First-principles data

compound, symmetry, functional, result
Th3Si4I2, P-3m1, r²SCAN+rVV10, magnetic moment per atom 0.0 μB/atom
Cs2WO4, R3m, HSE, theoretical energy gap 5.6 eV
SmAu4Sn2, I4/mmm, r²SCAN, E_f -0.3 eV per atom
AgAsSe2, R-3m, r²SCAN+rVV10, theoretical density 6.70 g/cm³; energy relative to competing phases 42 meV/atom; cohesive energy 3.01 eV per atom
Ca3Mg5Si4O16, Pm, r²SCAN, magnetic moment per atom 0.0 μB/atom
Sc3OsAl3Si2, P-62m, r²SCAN, theoretical density 4.98 g/cm³; energy relative to competing phases -49 meV/atom; cohesive energy 5.26 eV per atom; electronic density of states at the Fermi level N(E_F) 0.21 per eV per atom
PaN2, C2/c, r²SCAN, theoretical density 9.66 g/cm³; energy relative to competing phases 865 meV/atom; cohesive energy 6.17 eV per atom; electronic density of states at the Fermi level N(E_F) 0.37 per eV per atom
HfOsGe, Ima2, r²SCAN, mean atomic volume 16 A^3/atom